Q: What does DFT (r2SCAN) give for substitutional Ni on the N site in titanium aluminum nitride (TiAlN2) (space group I41/amd, #141) (atomically ordered alloy)?
A: The Bader charge of Ni is -1.87 e, the magnetic moment of Ni is 0.0 μB, the relaxation volume is 10.4 Å³, the shortest Ni-Ti distance is 2.12 Å and the shortest Ni-Al distance is 2.24 Å.

Q: What does r²SCAN on r²SCAN+rVV10 geometries give for a surface Ni atom (bonded to H, 6 Al and 4 Ni, and to Si of the adsorbate; level with the adsorbate-free surface's top heavy atom) beside intact adsorbed SiH3 on bare NiAl(110) (coverage 1.08 per nm²)?
A: The Bader charge of Ni (ground state) is -1.27 e and the Bader charge of Ni (with the core hole, counting its charge) is -0.51 e.

Q: What does r²SCAN on r²SCAN+rVV10 geometries give for a surface Ni atom (bonded to 4 Si, and to Cl of the adsorbate; 0.2 Å above the adsorbate-free surface's top heavy atom) beside intact adsorbed SnCl4 on clean NiSi(010) surface (indexed in Pnma with b as the shortest axis) (θ = 0.89 nm⁻²) (remark: the thin slab distorts; the surface is metastable, as it has a lower form; partly dissociated, with a bond stretched by over 18%; at best metastable, as a reacted form is lower)?
A: The Bader charge of Ni (ground state) is -0.33 e and the Bader charge of Ni (with the core hole, counting its charge) is 0.04 e.

Q: What does r²SCAN+rVV10 give for a single Ni adatom on suspended graphene with a six-atom vacancy formed by removing one hexagonal ring (where the atom settles on the sheet)?
A: The Bader charge of Ni is 0.63 e, the Hirshfeld moment of Ni is 0.04 μB, the net spin moment is 1 μB and the shortest Ni-C distance is 1.78 Å.

Q: What does r²SCAN+rVV10 give for one Ni atom on a free-standing trigonal-prismatic (1H) WSe2 monolayer missing two adjacent Se atoms from its upper face (as adsorbed, incident from above)?
A: The Bader charge of Ni is -0.13 e, the Hirshfeld moment of Ni is 0.00 μB, the net spin moment is 0 μB and the shortest Ni-W distance is 2.43 Å.

Task: estimate the DFT (r2SCAN) result for substitutional Ni on the C site in ditungsten carbide (space group P-31m, #162) (most stable of the symmetry-inequivalent sites).
Answer: Bader charge of Ni -0.73 e, magnetic moment of Ni 0.0 μB, relaxation volume 9.2 Å³ and shortest Ni-W distance 2.22 Å

Task: estimate the r²SCAN+rVV10 result for single Ni atom on freestanding pristine monolayer GaS (where the atom settles on the sheet).
Answer: Bader charge of Ni 0.16 e, Hirshfeld moment of Ni 0.00 μB, net spin moment 0 μB, shortest Ni-S distance 2.19 Å and shortest Ni-Ga distance 2.35 Å

Q: What does DFT (r2SCAN) give for Ni diffusion via vacancies in tungsten disilicide (space group I4/mmm, #139) (occupying the Si lattice site, associated with a missing Si atom)?
A: The Bader charge of Ni (in the lowest state) is -0.31 e, the magnetic moment of Ni (in the lowest state) is 0.0 μB, the relaxation volume (in the lowest state) is -2.3 Å³, the shortest Ni-Si distance (in the lowest state) is 2.43 Å and the shortest Ni-W distance (in the lowest state) is 2.64 Å.